Computed values

| Compound | Space group | Case | Functional | Result |
|---|---|---|---|---|
| Ta2O5 | Cm | +3% shear strain between [100] and [010] | DFT-r2SCAN | total energy per atom referenced to zero strain 2.246 meV atom⁻¹; shear stress σ_s 1.839 GPa |
| ZnP2O6 | Cc | -1% biaxial strain in the (001) plane | DFT-PBEsol | total energy per atom referenced to zero strain 1.032 meV atom⁻¹; mean in-plane normal stress in the tension-positive convention -0.847 GPa |